First-principles data

At the hybrid DFT (HSE06) level, CuHgInTe3 (I-42d) shows a calculated band gap of 0.59 eV.

According to DFT (r2SCAN), a (010)-oriented surface of Ti3VMo (P2_1/m) has a surface energy of 2.25 J/m2.